First-principles data

We ran MS-PBEl on the (110) face of Al3Co2Nb (P4/mmm) (d_slab = 4.0 Å) (remark: doubtful: it includes the strain energy of another functional's geometry) and found that its surface energy is 2.22 J/m². When the (110) face of calcium nitride hydride (Fd-3m) (d_slab = 8.8 Å) is calculated with HSE06 hybrid DFT, the theoretical band gap is 1.56 eV. When the (111) face of vacancy-ordered double perovskite potassium hexachlorotitanate (d_slab = 22.5 Å) is calculated with HSE06 hybrid DFT, the electron affinity is 4.13 eV. When a neutral Sb vacancy defect (site 1 of 4) in Al2In5Sb7 (Imm2) (supercell of 28 atoms) is calculated with HSE06 hybrid DFT, the theoretical gap between filled and empty levels is 0.000 eV.